Computed values

r2SCAN+rVV10 gives the (0001) surface plane of Mg₂SnTe₃ (P6₃/mmc, no. 194) an E_surf of 0.35 J/m^2. r2SCAN+rVV10 predicts that the (001) surface plane of Be₂GeSiP₄ (I4̄2m, no. 121) has an E_surf of 1.42 J/m^2. DFT-r2SCAN gives the (101) surface of Ba3Mg2Sc2As2O5 (I4/mmm) an E_surf of 0.94 J/m^2. DFT-r2SCAN predicts that the (100) surface plane of YMg₃(AsO₄)(SO₄)₃ (P4̄m2, no. 115) has an E_surf of 0.46 J/m^2. DFT-r2SCAN gives the (10-10) surface of W2Cr3Ga (P-3m1) an E_surf of 2.94 J/m^2. DFT-r2SCAN gives the (011̄1) surface plane of Dy₂O₂(O₂) (P3̄m1, no. 164) an E_surf of 0.42 J/m^2. r2SCAN+rVV10 gives the (110) surface plane of CsRb₃Cd₄Cl₁₂ (Pm, no. 6) an E_surf of 0.39 J/m^2. DFT-r2SCAN predicts that the (211) surface of BaIr2P4 (I4/mmm) has an E_surf of 0.72 J/m^2. DFT-PBEsol predicts that the (110) surface plane of Pd₂Al₅ (I4/mmm, no. 139) has an E_surf of 1.29 J/m^2. DFT-r2SCAN gives the (210) surface of Mg2PtGa (Fm-3m) an E_surf of 0.76 J/m^2. DFT-PBEsol predicts that the (010) surface plane of VCoB₃ (Cmcm, no. 63) (spin-restricted) has an E_surf of 2.85 J/m^2. DFT-r2SCAN predicts that the (100) surface plane of ScNi₄Ge (F4̄3m, no. 216) (spin-restricted) has an E_surf of 1.80 J/m^2. r2SCAN+rVV10 gives the (110) surface plane of InGaAs₂ (Pmc2₁, no. 26) an E_surf of 0.64 J/m^2. DFT-r2SCAN gives the (10-3) surface of Ba2TiO4 (P21/c) an E_surf of 0.71 J/m^2. r2SCAN+rVV10 gives the (011̄5) surface plane of double perovskite Pb₂MgTeO₆ (R3̄, no. 148) an E_surf of 1.20 J/m^2. DFT-r2SCAN gives the (4-3-11) surface of Y6Pt7Cu (R-3) an E_surf of 1.22 J/m^2. r2SCAN+rVV10 gives the (001) surface plane of CuS₂ (P4̄2₁m, no. 113) an E_surf of 0.24 J/m^2. DFT-r2SCAN predicts that the (111) surface of Ca2V3O8 (C2/m) has an E_surf of 0.84 J/m^2. DFT-r2SCAN gives the (0001) surface of MgTiGa2B3 (P-3m1) an E_surf of 0.41 J/m^2. r2SCAN+rVV10 gives the (112̄2) surface plane of Li₃La₂As₃ (P6₃/mcm, no. 193) an E_surf of 0.87 J/m^2. DFT-r2SCAN predicts that the (110) surface plane of famatinite-type Cu₃AsSe₄ has an E_surf of 0.31 J/m^2. DFT-r2SCAN predicts that the (102) surface plane of LaCuOS (P4/nmm, no. 129) has an E_surf of 0.65 J/m^2. DFT-r2SCAN predicts that the (001) surface of Rb2ScAl9C2Se12 (P-4m2) has an E_surf of 0.69 J/m^2. r2SCAN+rVV10 gives the (201) surface plane of InAlP₂ (P4₁2₁2, no. 92) an E_surf of 0.81 J/m^2. DFT-r2SCAN predicts that the (101̄) surface plane of ZnGa₅ZrN₇ (P2₁, no. 4) has an E_surf of 1.65 J/m^2. DFT-r2SCAN gives the (310) surface plane of CuAl₂PN₄ (Pnma, no. 62) an E_surf of 1.86 J/m^2. DFT-r2SCAN predicts that the (20-21) surface of Ti2GaN (P63/mmc) has an E_surf of 1.90 J/m^2. DFT-r2SCAN gives the (001) surface plane of Mn₂Al₂Si (P4/nmm, no. 129) an E_surf of 1.52 J/m^2. DFT-r2SCAN gives the (001) surface of MnAl7Nb8O31F (Cm) an E_surf of 1.05 J/m^2. r2SCAN+rVV10 gives the (121) surface plane of LaScSe₃ (Pnma, no. 62) an E_surf of 0.78 J/m^2. DFT-r2SCAN predicts that the (-111) surface of LiCu5Mg3Zn4Al4Se16 (P1) has an E_surf of 0.48 J/m^2. DFT-r2SCAN gives the (201) surface plane of Zn₂Ti₃O₈ (P2₁/c, no. 14) an E_surf of 0.98 J/m^2.